DFT results

1. ScZr3S (space group Pm-3m): MACE-MPA-0 (machine-learned potential) atomic volume 23.5 A^3/atom